First-principles data

formula & case & method & remark & energy change per molecule on reaction of the gas with the uncoated surface (negative if energy is released) [eV] \\
\hline
bare rutile SnO2(110) & ordered monolayer of the alcohol C8H18O (R-OH → RO* + H*, R = octyl, H* on a surface anion), 2.33 molecules/nm², 1 per cell & r²SCAN+rVV10 on rev-vdW-DF2 geometries & not checked against measurements; sensitive to the slab's thickness & -2.64 \\